r2SCAN run on Cu8Si (I4/mmm) finished: superconducting temperature at other mu star (0.10) = 0.00 K, superconducting temperature at other mu star (0.16) = 0.00 K